Calculated properties

Q: What does Boltzmann equation in r²SCAN give for GaGe8As (space group Imm2) (temperature: 300)?
A: The r2SCAN direction-averaged lattice thermal conductivity κL at 300 K is 39.7 W m⁻¹ K⁻¹, the κ_lat along the lowest-conductivity axis (T = 300 K, BTE, r²SCAN) is 35.30 W m⁻¹ K⁻¹, the κph anisotropy ratio (max/min, 300 K, r2SCAN-BTE) is 1.23, the average phonon linewidth-to-frequency ratio at 300 K from the Boltzmann transport equation with r2SCAN is 0.45 % and the relative coherence contribution to the lattice thermal conductivity at 300 K (BTE, r2SCAN) is 1.97 %.